Task: estimate the harmonic transition-state theory on rev-vdW-DF2 result for the elementary step CH$_3$CH(CH$_3$)OH* → CH$_3$CH(CH$_2$)OH* + H* on CO-covered Mo(110) with 10.7 preadsorbed CO per nm² (1.12 nm² cell) (remark: this method missed its lab check on clean surfaces' barriers; may be too fast, as any rise to the separated fragments isn't counted).
Answer: log10 of the forward rate constant in s⁻¹ (200 °C) 0.8, log10 of the forward rate constant in s⁻¹ (300 °C) 2.4, log10 of the forward rate constant in s⁻¹ (400 °C) 3.5 and log10 of the reaction probability per collision from the gas (300 °C, if the layer doesn't block it) -11.5

Q: What does r2SCAN-D4//ωB97X-D3(BJ) give for the gas-phase dissociation Co(CO)2(NO)(thf) → Co(CO)(NO)(thf) + CO (thf: tetrahydrofuran) (remark: not checked against measurements)?
A: The bond dissociation energy at 0 K is 1.55 eV.

Q: What does r²SCAN give for an Au$_{\mathrm{Zr}}$ center in ZrSiO$_4$ (space group I4$_1$/amd, #141) (remark: the spin is unsure)?
A: The local moment on the Au atom (charge 0, in its PAW sphere) is 0.36 μB and the local moment on the Au atom (charge -2, in its PAW sphere) is 0.65 μB.

Q: What does r²SCAN give for a Zn atom (bonded to 4 O; 3.65 Å from the defect) at an O vacancy (charge +2; the missing O was bonded to 1 In, 1 Ga and 2 Zn; nearest metals Zn at 2.2 Å, Ga at 2.3 Å, Zn at 2.4 Å, In at 2.6 Å and Zn at 3.4 Å) in a-InGaZnO (In:Ga:Zn = 2:1:3) (remark: such values missed their lab check; a learned potential made the glass)?
A: The quadrupole coupling C_Q of ⁶⁷Zn is 34.9 MHz and the field-gradient asymmetry η is 0.19.

Task: estimate the finite-field PBEsol result for those unreacted O-H bonds that were held in place (2 per cell) around the step O-H* + Hf(OMe)4 → O-Hf(OMe)3* + MeOH on α-cristobalite SiO2(101) with 4.9 single silanols per nm² (1.6 nm² cell) (remark: not checked against measurements; each bond is taken as a local mode).
Answer: summed infrared intensity of their stretches (before the step, field normal to the surface) 12 km/mol

Q: What does r2SCAN+rVV10 give for a short-circuited metal/insulator/metal stack of monoclinic P21/c HfO$_2$(001) with O-terminated IrO$_2$(100) contacts on both sides (8 cation planes thick, clamped to the polar phase's lattice, twofold axis a along the polar phase's long axis, rutile IrO2 strained to fit the film, abrupt single-domain model, at the narrower of its two interfaces) (remark: not checked against measurements; the electrode is strained by up to 5.1%; an electrode reconstructed; the film reconstructed here)?
A: The areal density of contacts from the film's O to the electrode's Ir is 8.9 per nm², the shortest length of contacts from the film's O to the electrode's Ir is 1.95 Å, the mean length of contacts from the film's O to the electrode's Ir is 2.06 Å, the areal density of contacts from the film's Hf to the electrode's O is 10.2 per nm², the shortest length of contacts from the film's Hf to the electrode's O is 2.02 Å and the mean length of contacts from the film's Hf to the electrode's O is 2.22 Å.

Q: What does r2SCAN on HSE06 geometries give for a nearest-neighbor P$_{\mathrm{Si}}$–P$_{\mathrm{Si}}$ pair in sinoite (Si$_2$N$_2$O) (charge -1, spin 1/2, about C1 symmetry, nucleus: N with 2 Si at 1.71 to 1.74 Å and 1 P at 1.73 Å, 1.73 Å from the atom with the most spin) (remark: this charge is never the stable one; in a test radical the isotropic part was over 25% off the all-electron value)?
A: The isotropic ¹⁴N hyperfine coupling a is 5.09 MHz and the axial ¹⁴N hyperfine coupling b (A∥ = a + 2b) is 3.22 MHz.

Task: estimate the r²SCAN result for a Ca$_{\mathrm{Be}}$ center in α-BeO (remark: may be far off, from a poor partition).
Answer: Bader charge of the Ca atom (defect charge 0) 1.48 e and Bader charge of the Ca atom (defect charge -2) 1.36 e

Q: What does ωB97M-V//ωB97X-D3(BJ) give for the gas-phase ligand-exchange pathway from Cu(acac)2 + Al(C$_2$H$_5$)$_3$ to Cu(C$_2$H$_5$)(acac) + Al(C$_2$H$_5$)$_2$(acac) (acac: acetylacetonate) (remark: not checked against measurements; a far lower saddle may exist)?
A: The transition-state enthalpy at 298 K (relative to the separated reactants, doublet path, step 2 of 2) is -76.7 kJ/mol.

Task: estimate the ωB97M-V//ωB97X-D3(BJ) result for the gas-phase dissociation MoO2H(iPr-amd)⁺ (rearranged) → MoO2(iPr-amd)⁺ + H (iPr-amd: N,N'-diisopropylacetamidinato) (remark: not checked against measurements).
Answer: dissociation energy at 0 K 3.38 eV

Q: What does harmonic transition-state theory on RPBE//rev-vdW-DF2 give for the reaction H2* + Cl* → HCl* + H* on Si-terminated TaSi2(10-12) precovered with 9.2 Cl per nm² (1.53 nm² cell) (remark: the surface itself rearranges; the layer rearranges into a lower form than its reference; the layer rearranges into a higher form than its reference, and a lower one may exist; an adsorbed state may be short-lived; the layer has a lower arrangement that the search missed; may include a further rebuilding of the surface; the layer is metastable)?
A: The log10 of the forward rate constant in s⁻¹ (200 °C, per site at unit coverages) is -5.1, the log10 of the forward rate constant in s⁻¹ (300 °C, per site at unit coverages) is -2.6 and the log10 of the forward rate constant in s⁻¹ (400 °C, per site at unit coverages) is -0.8.

Task: estimate the r²SCAN result for a Zn atom (bonded to 4 O; 3.90 Å from the defect) (the higher in shift of 2 such) at an O vacancy with one H 3.5 Å away (charge -1; as H on metal; the missing O was bonded to 1 In and 3 Zn; the metals nearest to the vacant site are Zn at 1.5 Å, Zn at 2.0 Å, Zn at 2.1 Å, In at 2.1 Å and In at 3.5 Å) in a-InZnO (In:Zn = 1:3) (remark: not checked against measurements; a learned potential made the glass; it may ionize in a larger cell; metals trap two of the electrons, and in HSE06 such forms are almost never as stable as charge +1; without the cell's charged background, about 0.2 eV higher per unit of positive charge; with the core hole its sign may differ).
Answer: initial-state Zn 1s binding-energy shift (relative to its element's mean in the defect-free film) 0.23 eV and initial-state Zn 1s binding-energy shift (relative to the same atom without the defect) -0.09 eV